First-principles data

LC-ωPBE-D3(BJ)/SMD//B3LYP-D4 with no outer waters run on aqueous conversion of [Ce(C3H3O4)(H2O)7]³⁺ (tricapped trigonal prismatic, singlet, ligand bound by 2 carboxyl O, protonated at carboxyl O) to [Ce(C3H4O4)(OH)(H2O)6]³⁺ (square antiprismatic, singlet, ligand bound by 1 carboxyl O, protonated at carboxyl O ×2), balanced by liquid water; ligand, in any protonation state: malonate (remark: not checked against measurements) finished: standard Gibbs free energy change at 25 °C = -5.6 kJ mol⁻¹
rev-vdW-DF2//r²SCAN+rVV10 run on H-covered Si(110) with one adatom bound to each topmost Si, etch step Br2(g) → Br (on a further Si) + Br (on the site's own Si), with the surface's Si-Si parted, and Si-H formed (the first reaction of Br2 near the Si-H end group's bond of (*Si)(*SiH)2SiH), 1.25 nm² supercell (remark: not checked against measurements) finished: energy of adsorption before reaction (negative = favourable) = -0.33 eV, ΔE (separated reactants → product) = -0.57 eV
harmonic transition-state theory on r²SCAN+rVV10//rev-vdW-DF2 run on reaction Ru(Me-amd)2(CO)2* → Ru(CH3NC(CH3)NCH2)(Me-amd)(CO)2* + H* on Al-terminated RuAl(100), Me-amd: N,N'-dimethylacetamidinate (remark: the same calculation in rev-vdW-DF2 missed its lab check on barriers) finished: log10 of the reaction probability per gas-surface collision at 300 °C = -2.9
RPBE on r²SCAN+rVV10 geometries run on single In adatom on free-standing pristine monolayer 1H-MoS₂ under 4% biaxial tensile strain (remark: the same calculation in r2SCAN+rVV10 missed its lab check) finished: depth of the deepest binding site below the free-atom energy (positive if bound) = 1.27 eV, energy at the penetration transition state, referenced to the free atom = 3.63 eV
DFT-PBEsol run on hydroxylated (101) face of α-cristobalite SiO₂ with 4.9 OH nm⁻² present as single silanols, band of the Si-O stretch of OH bonded to Si (mixed with the motion of the slab's own bonds; bend of OH bonded to Si; the lower in wavenumber of 2 such; one mode per cell) at the reacting site after the step O-HfI3* + H → O-HfI2* + HI (earlier: HfI4 binds at O-H and loses I as HI), 1.6 nm² supercell (remark: not checked against measurements; the product may have lower forms; less sure, as it couples to atoms that were held) finished: out-of-plane IR intensity per cell = 24 km/mol
r²SCAN-D4//PBE0-D3(BJ) run on gas-phase reaction CH3CH2NH2 → C2H4 + NH3 finished: reaction enthalpy ΔrH at T = 298 K = 65.9 kJ mol⁻¹
HSE06 ΔSCF on r²SCAN geometries run on wurtzite AlN [P63mc], Ga on Al's site next to Ti on Al's site, charge +1, atom: Ga with 4 N at 1.93 to 1.99 Å, part of the defect (remark: such values missed their lab check, which had only other elements) finished: Ga 2p XPS chemical shift vs. Ga on the Al site (q = 0) = 0.59 eV
DFT-r2SCAN run on amorphous In-Ga-O with In:Ga = 2:1, Ga atom (with a share of the trapped electrons; neighbours O at 1.96, 2.00, 2.02 and 2.02 Å; nearest metal In at 2.77 Å; 1.91 Å from the defect) at an O vacancy holding one H (charge -1; as H on metal; the missing O was bonded to 1 In and 2 Ga; nearest metals In at 1.7 Å, Ga at 1.9 Å, Ga at 2.4 Å, In at 3.2 Å and Ga at 3.4 Å) (remark: such values missed their lab check; a learned potential made the glass; it may ionize in a larger cell; metals trap two of the electrons, and in HSE06 such forms are almost never as stable as charge +1) finished: quadrupole interaction constant C_Q of the ⁷¹Ga nucleus = 10.7 MHz, EFG tensor asymmetry = 0.28
DFT-PBEsol run on iridium (Ir) [#225], atomic chlorine adsorbed on the (111) surface, vicinal (332) face without reconstruction, 12.5 Å terraces separated by close-packed B ledges (triangular microfacets), one Cl per 8.1 Å of ledge, occupying an hcp hollow at the centre of the terrace and bonding to 3 terrace Ir (remark: not checked against measurements; on a coarse k-mesh; may be a saddle) finished: energy relative to the most stable mid-terrace site = 0.19 eV
optB86b-vdW run on a bilayer of α-In2Se3-type In2S3 (fourfold side up) on α-In2Se3-type In2S3 (fourfold side down) in AbBcA BaCcB stacking, at -2% biaxial strain, sites lettered from the bottom, anions in capitals (remark: not checked against measurements; a layer's own planes slip at some shifts, so it may keep its form only by symmetry) finished: valence band maximum with respect to the top-surface vacuum level = -5.532 eV, conduction band edge with respect to the vacuum level above the slab = -4.496 eV
r²SCAN on r²SCAN+rVV10 geometries run on organosilicate glass (SiCOH) with CH3/Si = 1/3 (Si₃₀C₁₀O₅₅H₃₀ model), reaction Si-CH3 + H2S → Si-SH + CH4 of one molecule with one Si-CH3 bond, scission of a representative 1.83 Å bond, with 3 O and 1 C around the attacked silicon and 3 H and 1 Si around the leaving carbon, whose other bonds lie 110°, 111° and 112° from it (remark: not checked against measurements; the glass is a bond-switching model) finished: pre-reactive complex energy relative to the separated reactants (free molecule and empty glass) = -0.19 eV
DFT-r2SCAN run on amorphous Ga-Zn oxide (Ga:Zn = 2:1), O atom (bonded to 3 Ga; 3.25 Å from the defect) at an O vacancy holding one H (charge +1; as H on metal; the missing O was bonded to 2 Ga and 1 Zn; nearest metals Ga at 1.6 Å, Zn at 1.9 Å, Ga at 2.1 Å, Zn at 3.4 Å and Zn at 3.7 Å) (remark: not checked against measurements; a learned potential made the glass; without the cell's charged background, about 0.2 eV higher per unit of positive charge; with the core hole its sign may differ) finished: initial-state O 1s core-level shift (CLS) from the mean O binding energy in the defect-free film = -1.04 eV, initial-state O 1s core-level binding energy shift relative to the same atom in the defect-free structure = -0.36 eV